DFT results

- CH$_3$CCH on Al-terminated D0₂₃-ZrAl$_3$(110): optB88-vdW//rev-vdW-DF2 (remark: the same calculation in rev-vdW-DF2 missed its lab check on binding energies) harmonic free energy of adsorption at 10 Pa (200 °C) -1.03 eV, harmonic free energy of adsorption at 10 Pa (300 °C) -0.76 eV, harmonic free energy of adsorption at 10 Pa (400 °C) -0.50 eV
- wurtzite ZnO [No. 186], Mg atom occupying a Zn lattice site paired with a Li atom occupying a Zn lattice site, charge 0, spin 1/2, about Cs symmetry, nucleus: Zn with 4 O at 1.94 to 2.01 Å, 2.01 Å from the atom with the most spin, mean of 2 alike: DD-PBE0 on HSE06 geometries (remark: the isotropic part lacks core polarization) isotropic ⁶⁷Zn hyperfine coupling a -20.8 MHz, axial ⁶⁷Zn hyperfine coupling b (A∥ = a + 2b) -2.18 MHz
- SiH$_3$ on (CH$_3$)$_3$CN-precovered Mo(321) (3.0 (CH$_3$)$_3$CN/nm²), slab cell with a surface area of 1.67 nm²: RPBE//rev-vdW-DF2 (remark: the same calculation in rev-vdW-DF2 missed its lab check on clean surfaces; the layer has a lower arrangement that the search missed; the search may have missed a lower arrangement of the layer) formation energy (against SiH4(g) and H2(g)) -1.72 eV
- hydroxylated alpha-phase Al$_2$O$_3$ (0001) with 15.3 × 10¹⁴ bridging OH groups per cm², Cl atom (in Cl4Si2; bonded to Si) of the adsorbed product of the step O-H* + O-Si(SiCl3)Cl2* → (O)2Si(SiCl3)Cl* + HCl (earlier: Si2Cl6 binds at O-H and loses Cl as HCl; SiCl3 = trichlorosilyl), surface coverage 0.73 nm⁻²: HSE06 ΔSCF on r2SCAN+rVV10 geometries (remark: not checked against measurements; the product may have lower forms) core-level Cl 2p3/2 binding-energy shift (relative to Cl bonded to Si in gaseous Si2Cl6) -2.91 eV
- oxidative attack of HO$_2$⁻ on the Si-C bond of Si(OSiH$_3$)(OH)$_2$-CH$_3$ (a low-k organosilicate cluster model) in aqueous solution, with 3 extra water molecules treated explicitly, 1 mol L⁻¹ etchant, oxidation via a multistep mechanism: LC-ωPBE-D3(BJ)/SMD//B3LYP-D4 (remark: this method missed its lab check; the change with temperature is unreliable) log10 of the Eyring rate per bond in s⁻¹ (80 °C, 1 mol/L of etchant) -10.8
- monoclinic HfO$_2$ [No. 14], Lu atom occupying a Hf lattice site paired with a La atom occupying a Hf lattice site, charge -1, spin 1/2, about C1 symmetry, nucleus: O with 1 Hf at 2.07 Å, 1 O at 2.13 Å, 1 Lu at 2.14 Å and 1 La at 2.30 Å, with the most spin: PBEsol on HSE06 geometries (remark: this charge is never the stable one) isotropic ¹⁷O hyperfine coupling a -35.8 MHz, axial ¹⁷O hyperfine coupling b (A∥ = a + 2b) -71.0 MHz, quadrupole coupling eQVzz/h of ¹⁷O -7.09 MHz, net spin on the atom (in its Voronoi cell) 0.443 electrons
- MoO$_2$Cl$_2$* → MoOCl$_2$* + O* on H-precovered, Si-terminated tetragonal MoSi$_2$(112) (7.3 H/nm²), slab cell with a surface area of 1.24 nm²: harmonic transition-state theory on rev-vdW-DF2 (remark: this method missed its lab check on clean surfaces' barriers; the surface itself rearranges; the layer rearranges into a higher form than its reference, and a lower one may exist; an adsorbed state may be short-lived; it may split as it lands; may be too fast, as any rise to the separated fragments isn't counted) log10 of the forward rate constant in s⁻¹ (200 °C) 5.9, log10 of the forward rate constant in s⁻¹ (300 °C) 7.2, log10 of the forward rate constant in s⁻¹ (400 °C) 8.1
- amorphous Ga-Zn oxide (Ga:Zn = 2:1), O atom (neighbours Ga at 1.81 Å (which has 4 O), Zn at 1.93 Å (4 O), Zn at 1.95 Å (4 O)), defect-free, quenched sample 7: HSE06 ΔSCF on r2SCAN geometries (remark: not checked against measurements; a learned potential made the glass) core-level O 1s binding-energy shift (relative to its element's mean in the defect-free film) -0.99 eV